| formula | symmetry | system | functional | remark | result |
|---|---|---|---|---|---|
| Li2ZnSnO4 | P2/m | - | HSE | - | computed band gap 3.96 eV |
| K3SbS4(110) slab | I-43m | - | r²SCAN | - | surface energy 0.26 J/m2 |
| SmCo4Sn6(101) slab | I-42m | - | r²SCAN+rVV10 | - | work function 4.00 eV |
| PtIn(11-2) slab | C2/m | - | r²SCAN | - | surface energy 1.17 J/m2 |
| InS(0001) slab | P63/mmc | - | band alignment (HSE06, as a correction to r²SCAN+rVV10) | - | margin for making hydrogen at pH 7 by HSE06 -0.44 eV; margin for making oxygen at pH 7 by HSE06 0.91 eV; limiting margin for splitting neutral water by HSE06 at the most stable face -0.44 eV |
| GeV3O9(010) slab | Cc | - | r²SCAN+U | - | adsorption energy of H on an anion -1.16 eV |
| Ti3CrCo2 | Cmmm | - | r²SCAN+rVV10 | - | elongation of the equilibrium shape 1.03; flatness of the equilibrium shape 1.01; mean surface energy of the equilibrium shape 2.504 J/m²; formation energy of a 5 nm particle 0.040 eV per atom; sphericity of the equilibrium shape 0.96 |
| Tm4AsS3(021) slab | Cmmm | - | r²SCAN+rVV10 | - | surface energy 0.91 J/m2 |
| LuSn3 | Cmcm | - | r²SCAN | - | volume 25.8 Å³/atom |
| Ba2NbF8 | Pnma | - | r²SCAN | the magnetic order is undecided | net moment 0.09 μB/atom |
| PaZnGe2 | P4/mmm | - | r²SCAN | - | density 9.54 g/cm³; energy above competing phases 19 meV/atom; cohesive energy 4.26 eV/atom; states at Fermi level 0.82 per eV per atom |
| Sr2Ga2O5 | Pbca | chlorine interstitial defect (Cl_{i}) | r²SCAN, against HSE06's band edges | - | defect's donor level, below the conduction-band bottom 2.84 eV; defect's acceptor level, above the valence-band top 1.98 eV; defect's deepest level, from the nearer band edge 1.98 eV |
| Ba4Cu | Cmce | - | r²SCAN | - | net moment 0.12 μB/atom |
| Ti2AlN | P63/mmc | - | r²SCAN | - | elongation of the equilibrium shape 1.31; flatness of the equilibrium shape 1; share of the equilibrium shape on its main form of face 43.2 %; mean surface energy of the equilibrium shape 2.08 J/m²; formation energy of a 5 nm particle -1.068 eV per atom; sphericity of the equilibrium shape 0.92 |
| CoIr16Si15 | Cm | - | r²SCAN | - | energy of formation -0.65 eV/atom |
| Ca2CoTaO6 | P21/m | - | r²SCAN+U | - | volume 11.6 Å³/atom |